Simulation summary

* InGaN2 (P3m1): PBEsol mass density 6.586 g/cm3, mean distance to the closest neighbouring atom 1.993 Å, lattice parameter along the a axis 3.354 Å, unit-cell edge length c 5.500 Å, average of the 4 shortest interatomic distances from the Ga site 1.998 Å
* V$_2$BiLaO$_7$ (Imma, No. 74): PBE+U lattice parameter along the a axis 7.275 Å, length of lattice vector b 7.437 Å, unit-cell edge length c 10.39 Å
* VFeO$_4$ (Cmmm, No. 65): PBEsol formation enthalpy -1.91 eV per atom [experimental value: VFeO4 (P-1): formation enthalpy -277.72 kcal/mol (298 K)]
* CdI2, sheet, -3% biaxial strain in its plane: HSE06@PBE ionization potential (IP) 6.55 eV
* Cu$_2$AgNi (R3m, No. 160): MACE-MPA-0 (machine-learned potential) C$_{44}$ 38.31 GPa, ν (Hill average) 0.340, polycrystalline P-wave velocity 4.499 km s⁻¹, transverse sound velocity v$_t$ of the polycrystalline aggregate 2.216 km s⁻¹, θ$_D$ from elastic constants 312.1 K
* TiBi$_2$PbO$_6$ (R3, No. 146), biaxial ε$_∥$ = +2%, (0001) plane: LDA hole conductivity effective mass (directional harmonic mean) 0.898 m₀
* Zr$_2$SrBaO$_6$ (Amm2, No. 38), biaxially strained by +4.5% in the (001) plane, cell otherwise fixed: PBEsol calculated E$_g$^dir 3.210 eV
* CdAg$_3$ (P6$_3$/mmc, No. 194), +1.5% strain along [0001], no Poisson relaxation: PBEsol mean density of states in a window of roughly ±0.2 eV centred on E$_F$ 0.233 states/eV per atom, strain energy per atom 2.003 meV atom⁻¹, uniaxial stress (tension positive) 2.739 GPa